When AgMg2CaSi in I4mm (constrained to the BaMg2AgSi lattice) is calculated with DFT-r2SCAN, the density of states within about 0.2 eV of the Fermi energy is 0.413 states/eV per atom.